DFT results

We ran TASK on interstitial C near the interface of SiO2 on 4H-SiC(11-20) (1.3 Å into the amorphous SiO2 from interface 2, bonded to 1 C + 1 H + 1 O + 1 Si at charge +2, bonded to 1 O + 2 Si at charge -2) (remark: one site in one model; a metastable level in HSE06; the defect moves or rebonds away from this site; the same calculation in HSE06 missed its lab check) and found that its (+2/+1) charge transition level above the VBM of 4H-SiC is 0.60 eV.